Calculated properties

crystal & symmetry & method & HSE06 Rashba fraction of the VBM spin texture [%] \\
\hline
Bi3InSe6 & R3m & HSE06 with spin-orbit coupling & 100 \\